Calculated properties

Task: estimate the hybrid DFT (HSE06) result for the (11-20) surface of Al2BP2As (P3m1) (9.2 Å film).
Answer: EA 4.4 eV

Q: What does DFT (r2SCAN) give for Mg8Cd8S4AsTe11 (C2)?
A: The largest atomic spin magnetic moment is 0.421 μB.

Q: What does SCAN give for a Mo-for-Zr substitution (site 2 of 4) in Zr3CN2 (P-6m2) (16.7% Mo doping)?
A: The density of states N(E) averaged over approximately EF ± 0.4 eV is 0.335 states/eV per atom.

Q: What does DFT-PBEsol give for Sr4Mg5La (P4/mmm)?
A: The density of states N(E) averaged over approximately EF ± 0.2 eV is 0.886 states/eV per atom.

Q: What does DFT (r2SCAN) give for a Na-for-Ge substitution in pyrochlore In2Ge2O7 (1 out of 8)?
A: The net μ_spin per cell is 3 μB and the largest atomic spin magnetic moment is 0.283 μB.

Task: estimate the DFT (LDA) result for Mn2Ga2Sn (P-3m1).
Answer: density of states N(E) averaged over approximately EF ± 0.2 eV 0.769 states/eV per atom, spin polarisation of the electronic states near the Fermi level -55.30 % and largest atomic spin magnetic moment 2.600 μB

Task: estimate the hybrid DFT (HSE06) result for a Si-for-C substitution in HfTaCN (P3m1) (1 out of 9).
Answer: substitution energy E_sub 4.6 eV

Q: What does WC give for GaSiO3 (11-20) (P-31m) (9.4 Å thin film) (remark: doubtful: it includes the strain energy of another functional's geometry)?
A: The γ_surf is 1.3 J m⁻².

Task: estimate the DFT (r2SCAN) result for the neutral P self-interstitial in Y8P3Se4S (R-3m) (calculated in a cell of 32 atoms).
Answer: largest host-atom relaxation distance 2.384 Å

Task: estimate the TM result for TaMoSiC3 (P3m1).
Answer: density of states N(E) averaged over approximately EF ± 0.4 eV 0.474 states/eV per atom

Q: What does DFT (r2SCAN) give for a Mg-for-Zn substitution (site 1 of 2) in SrZn3 (Pmmn) (4.17% Mg doping)?
A: The density of states N(E) averaged over approximately EF ± 0.4 eV is 0.442 states/eV per atom.

Q: What does BEEF-vdW give for Hf2RuAl3 (10-10) (P6_3/mmc) (13.6 Å thin film)?
A: The WF is 4.0 eV.

Task: estimate the WC result for the (100) surface of Ca2GeP2 (Cmc21) (7.6 Å film).
Answer: calculated smallest direct gap 0.842 eV

Task: estimate the OFR2 result for Ti4NiC2 (Cmcm).
Answer: density of states N(E) averaged over approximately EF ± 0.4 eV 0.582 states/eV per atom

Q: What does PBEsol+DMFT give for L12 MnNi3 (Pm-3m)?
A: The highest long-lived on-site d-electron moment in the paramagnetic (PM) phase is 3.443 μB and the largest instantaneous d-electron local moment is 3.622 μB.

Q: What does optB88-vdW give for the (110) surface of Y2PdGe (P21/m) (10.0 Å film) (remark: doubtful: it includes the strain energy of another functional's geometry)?
A: The γ_surf is 1.6 J m⁻².

Task: estimate the HISS result for the (10-10) surface of Cr3Fe3GeAs2 (P-62m) (15.3 Å film) (remark: doubtful).
Answer: WF 4.2 eV

Q: What does GAM give for Ca3Mg3In8 (C2/m)?
A: The density of states N(E) averaged over approximately EF ± 0.4 eV is 0.418 states/eV per atom.

Q: What does hybrid DFT (HSE06) give for NaLiTe (Pnma)?
A: The calculated largest spacing between adjacent energy levels near the Fermi level is 3.237 eV and the calculated gap between the highest occupied and lowest unoccupied levels is 3.237 eV.

Task: estimate the DFT (r2SCAN) result for the (100) surface of tetragonal BaO2 (I4/mmm) (15.1 Å film).
Answer: EA 1.3 eV

Q: What does PET-MAD-S 1.6 (machine-learned potential) give for CaSc4Pd5 (P4/mmm)?
A: The average volume per atom is 19 Å^3/atom.

Task: estimate the DFT-PBEsol result for Zr2Co2Al (100) (Immm) (4.0 Å thin film) (remark: doubtful).
Answer: density of states N(E) averaged over approximately EF ± 0.2 eV 0.740 states/eV per atom

Q: What does hybrid DFT (HSE06) give for a Li-for-Pd substitution in PdTl2 (I4/mcm) (1 out of 8)?
A: The density of states N(E) averaged over approximately EF ± 0.4 eV is 0.345 states/eV per atom.

Task: estimate the r2SCAN+D3(BJ) result for Al3InGa6P10 (P1) (remark: doubtful: it includes the strain energy of another functional's geometry).
Answer: formation enthalpy -0.6 eV/atom